Computed values

* Zn at the Σ7 symmetric tilt GB with (321) boundary plane and [-111] rotation axis in fcc Ir, most stable site, one solute atom per 0.83 nm²: r2SCAN distance between the zinc solute and its closest iridium neighbor 2.51 Å, Bader charge on the Zn solute atom 0.65 e, site volume of the Zn solute from Voronoi tessellation 15.8 Å3